Calculated properties

amorphous Zn68Sn25Ga7 oxide was studied in r2SCAN+rVV10 (remark: a learned potential made the glass), where its mass density (ρ) equals 5.912 g/cm^3, its E equals 102 GPa, its cation coordination number (mean) equals 4.68, its bond length averaged over all bonds equals 2.007 Å and its energy of formation ΔEf equals -1.66 eV atom⁻¹.